Calculated properties

According to HSE, a neutral palladium vacancy in Ba$_2$YPdO$_6$ (barium yttrium palladium oxide) in Fm-3m, No. 225 (periodic cell with 40 atoms) has a mean density of states in a window of roughly ±0.4 eV centred on E$_F$ of 0.657 states/eV per atom.